First-principles data

compound; case; method; remark; initial-state energy, E_IS, with the lone neutral dangling bond and H₂ in the gas phase as the energy zero [eV]; apparent activation energy relative to the separated neutral dangling bond and gas-phase H₂ [eV]; energy of the final state with respect to the neutral dangling bond plus free H₂ [eV]
dangling bond of Ge3≡Ge• type near the Ge(110)/GeO₂ interface; 0.8 Å into the Ge from interface 2, total charge 0, reaction: Ge• + H2 → Ge-H + H; LC-ωPBE; "one path at one site in one model; the released atom ends up bonded, not free; not checked against measurements"; 0.29; 1.46; 0.49
a Si dangling bond (backed by two O and one Ge) near the interface of SiO2 on Ge(001); 1.1 Å into the amorphous SiO2 from interface 2, total charge 0, reaction: Si• + H2 → Si-H + H; hybrid DFT (HSE06); "one path at one site in one model; the dangling bond's spin starts on another atom; the bonds that change differ from those named; the released atom ends up bonded, not free; this method missed its lab check"; -0.52; 1.09; -0.33